## baddeleyite-type HfO2, neutral Hf vacancy (V_Hf), Hf-rich limit, 24-atom supercell
DFT-PBEsol results
remark: doubtful: it includes the strain energy of another functional's geometry
formation enthalpy: 16.76 eV

## CsI3 (space group Pnma), (010) surface, 13.6 Å film
PBE0@PBE results
IP: 6.72 eV

## ferroelectric LiTaO3(11-20) slab, 10.3 Å thick
SevenNet-0+D3(BJ) (machine-learned potential) results
surface energy per unit area: 1.53 J m-2

## fluorite-type SrCl2 (space group Fm-3m), S substituting for Cl, 1 in 16
DFT-r2SCAN results
total magnetic moment per cell: 0.998 μ_B
highest spin magnetic moment among all atomic sites: 0.468 μ_B